Simulation summary

## tetradymite-type Bi₂Se₂Te, biaxially strained by +0.75% in the (0001) plane
r2SCAN+D3(BJ) results
lowest q = 0 optical phonon frequency ν_opt (minus sign if imaginary): 41.69 1/cm

## GeSbS3 (R-3)
r2SCAN+D3(BJ) results
lowest q = 0 optical phonon frequency ν_opt (minus sign if imaginary): -31.18 1/cm